Computed values

r2SCAN meta-GGA gives LiAgSc2Se4 [P2/m] a m*_DOS (electrons) of 1.1 m_e, an effective density of states in the conduction band at 300 K of 2.8e+19 per cm³, an energy separation to the next conduction band of 0.07 eV, a m_h* of 0.42 m_e, a density of states effective mass of holes of 0.61 m_e and a N_v at 300 K of 1.2e+19 per cm³.

r2SCAN meta-GGA gives Y3IrGe3 [C2/m] a DOS(E_F) (with SOC) of 0.51 per eV per atom.

r2SCAN meta-GGA gives CaYAuSi3 [Fmmm] a theoretical E_g of 0.00 eV.

r2SCAN meta-GGA predicts that Ag₃Zn [C2/m, #12] has an average net Bader charge per Ag atom of -0.09 e and an average net Bader charge per Zn atom of 0.28 e.

r²SCAN+rVV10 predicts that Zr₃SbS₈ [R3̄m, #166] has an avg. Bader vol. (Zr) of 12.4 Å3, an avg. Bader vol. (Sb) of 16.3 Å3 and an avg. Bader vol. (S) of 28.7 Å3.

r2SCAN meta-GGA predicts that La₂FeSn₄ [Amm2, #38] has a maximum local spin magnetic moment μ_spin within a sphere of 2.65 Bohr magnetons.

r²SCAN+rVV10 predicts that C₂₂H₂₀F₁₂HgN₄P₂ [P1̄, #2] has an effective mass of electrons along the crystallographic a axis of 1.5 m_e.

r²SCAN+rVV10 gives RbAgZnCl₄ [P2₁/m, #11] a hole effective mass along the b axis of 1.1 m_e and a hole effective mass along c of 40 m_e.

r2SCAN meta-GGA gives Pd₆CuAs [I4/mmm, #139] a per-atom electron population of the occupied As(4p) states of 3.3 and an occupied As 4p band center relative to the Fermi level of -5.32 eV.

r²SCAN+rVV10 gives RbSeH·H₂O [Cmc2₁, #36] a per-atom electron population of the occupied Se(4p) states of 4.8 and a normalized first moment of the occupied Se 4p projected density of states about the VBM of -1.13 eV.

r2SCAN meta-GGA gives Hf₆PdGa₂ [P6̄2m, #189] a plasma energy ħω_p of 3.75 eV, a √⟨v_F²⟩ of 3.88 ×10⁵ m/s, a ρλ of 15.0 ×10⁻¹⁶ Ω m², a plasma frequency along the direction where it is lowest of 1.77 eV, a largest principal value of ω_p of 5.99 eV and a figure of merit ρλ along the optimal transport axis of 6.41 ×10⁻¹⁶ Ω m².

r²SCAN+rVV10 gives Rb₃Pm₃ThSe₈ [R3̄m, #166] a hole effective mass in the ab plane of 0.69 m_e and a hole effective mass along c of 8.0 m_e.

r2SCAN meta-GGA gives Sc₅Co₄Ni [P4/mmm, #123] an avg. Bader vol. (Sc) of 10.8 Å3, an avg. Bader vol. (Co) of 20.3 Å3 and an avg. Bader vol. (Ni) of 20.2 Å3.

r2SCAN meta-GGA predicts that Sr₂CaAlGe₂ [Ibam, #72] has an electric field gradient (EFG) V_zz at strontium nuclei of -5.81 ×10²¹ V/m², an asymmetry parameter of the electric field gradient at Sr of 0.20, a magnitude of C_Q(Sr) of 42.9 MHz, a frequency of the uppermost Sr NQR line of 7.12 MHz, an electric field gradient (EFG) V_zz at calcium nuclei of 1.94 ×10²¹ V/m² and an asymmetry parameter of the electric field gradient at Ca of 0.71.

r2SCAN meta-GGA predicts that CeCu2In [Fm-3m] has an unscreened free-electron (Drude) plasma energy of 3.35 eV, a ħω of the lowest plasmon of 12.71 eV, a −ε_1/ε_2 at 633 nm of 0.34, a fraction of incident sunlight absorbed by an opaque specimen of 44 %, a daylight transmittance of a 10 nm film of 43 % and an average interband ε₂ between 800 and 2500 nm of 41.

r2SCAN meta-GGA predicts that BaOs₂Si₂ [Fddd, #70] has a plasma energy ħω_p of 2.30 eV, a √⟨v_F²⟩ of 4.05 ×10⁵ m/s, a ρλ of 40.2 ×10⁻¹⁶ Ω m², a plasma frequency along the direction where it is lowest of 1.87 eV, a largest principal value of ω_p of 2.89 eV and a figure of merit ρλ along the optimal transport axis of 25.2 ×10⁻¹⁶ Ω m².